Computed values

reaction Ti(N(CH3)2)3Cp(NH)* + H* → Ti(N(CH3)2)2Cp(NH)* + HN(CH3)2* on N/Ti-terminated TiN(100)
functional: r2SCAN+rVV10//rev-vdW-DF2
remark: this method puts whole depositions too far uphill
reaction energy (each species adsorbed separately): -1.84 eV

non-crystalline HfO2 with 6.7 surface OH groups per square nanometer, reaction [C6H6N]* + HfCp2Cl2 → Cl* + [C6H6N]Hf(C5H5)2Cl (HfCp2Cl2 = dichlorobis(cyclopentadienyl)hafnium) at a full inhibitor layer of aniline (bound by aniline + OH* → C6H6N* + H2O; 4.2 per nm²), less one molecule per cell,, 1.19 nm² surface unit cell
functional: ωB97M-V//r2SCAN+rVV10
remark: not checked against measurements; one patch of a glass that a learned potential made
reaction energy (from the separated reactants to the adsorbed products): -1.01 eV
reaction energy (from the separated reactants to the separated products): 0.40 eV

reaction RuO(hfac)* → Ru(hfac)* + O* on Ru(0001), hfac: hexafluoroacetylacetonate
functional: rev-vdW-DF2
remark: this method puts whole depositions too far uphill
reaction energy (each species adsorbed separately): -0.25 eV

biaxially strained (+1.5%) clean Si(001)-(2×1), reaction N (adatom) + Si (top layer) → N (top layer) + Si (adatom) (an adatom's exchange into the top layer), surface cell area 2.44 nm²
functional: r2SCAN+rVV10
remark: not checked against measurements
reaction energy: 0.61 eV

fluorosilicate glass (SiOF) with 7 atomic percent fluorine (model composition Si36F8O68), reaction Si-O + H2O → Si-OH + H-O of one molecule with one Si-O bond, one representative site, d(Si–O) = 1.62 Å, ∠Si–O–Si = 135°, attacked Si bound to 4 O, leaving O to 2 Si
functional: r2SCAN+rVV10
remark: this method missed its lab check on reaction energies; the glass is a bond-switching model
reaction energy (from the free gas and the empty glass, negative if favourable): 0.32 eV

CH3CH2OH* → CH3CH2O* + H* on W(110)
functional: optB88-vdW//rev-vdW-DF2
remark: not checked against measurements
reaction energy (each species adsorbed separately): -1.50 eV

reaction AlCpI2* → AlCpI* + I* on Al-terminated Al3Ti(110)
functional: r2SCAN+rVV10//rev-vdW-DF2
remark: this method puts whole depositions too far uphill
reaction energy (each species adsorbed separately): 0.02 eV

clean (0001) surface of cobalt, reaction CoCp2 → Co(C5H5)* + C5H5* (CoCp2 = bis(cyclopentadienyl)cobalt), 0.84 nm² surface unit cell
functional: optB88-vdW//r2SCAN+rVV10
remark: not checked against measurements
reaction energy (from the separated reactants to the adsorbed products): -2.78 eV